Calculated properties

Compound	Space group	Case	Method	Theoretical Eg [eV]
rhombohedral Al3GaSb4(11-20) surface	R3m, #160	4.4 Å film	DFT (PBEsol)	1.29